Ni5RbAs3 (Cmcm, no. 63)
functional: DFT-r2SCAN
elastic shear modulus: 54 GPa
Young's modulus E: 139 GPa

Sc16ZnCa7Se32 (C2/m, no. 12)
functional: DFT-r2SCAN
elastic shear modulus: 33 GPa
Young's modulus E: 81 GPa

K2TeO4 (I4/mmm, no. 139)
functional: DFT-r2SCAN
elastic shear modulus: 44 GPa
Young's modulus E: 110 GPa

La4N3F (Cmmm, no. 65)
functional: r2SCAN+rVV10
elastic shear modulus: 62 GPa
Young's modulus E: 160 GPa